Computed values

We ran PBE on the CdHgS2 (11-20) surface in P3m1, no. 156 (8.3 Å thick film) and found that its surface formation energy is 0.2 J m⁻².
When the Cs2Au2Br3Cl3 (110) surface in Fmm2, no. 42 (16.1 Å thick film) is calculated with LDA (remark: doubtful: it includes the strain energy of another functional's geometry), the surface formation energy is 0.2 J m⁻².
We ran AM05 on the (11-20) surface of Cd5S4Se in R3m (8.3 Å film) (remark: doubtful: it includes the strain energy of another functional's geometry) and found that its surface formation energy is 0.4 J m⁻².
We ran PBE on the (11-20) surface of RuIr in R-3m (9.4 Å film) (remark: doubtful: it includes the strain energy of another functional's geometry) and found that its surface formation energy is 2.9 J m⁻².
When the TiSi (010) surface in Cmmm, no. 65 (14.6 Å thick film) is calculated with MACE-MPA-0 (machine-learned potential), the surface formation energy is 1.2 J m⁻².
When the CoCuAl2 (100) surface in Pmn2_1, no. 31 (6.2 Å thick film) is calculated with LDA (remark: doubtful: it includes the strain energy of another functional's geometry), the surface formation energy is 2.0 J m⁻².
When the MnFeNi (100) surface in I4mm, no. 107 (3.6 Å thick film) is calculated with MEAM (force field), the surface formation energy is 2.0 J m⁻².
When the sphalerite-type CdTe (110) surface (4.7 Å thick film) is calculated with revPBE (remark: doubtful: it includes the strain energy of another functional's geometry), the surface formation energy is 0.2 J m⁻².